Simulation summary

- Y₂C₃N₆ (C2/m): DFT-PBEsol formation enthalpy -0.84 eV/atom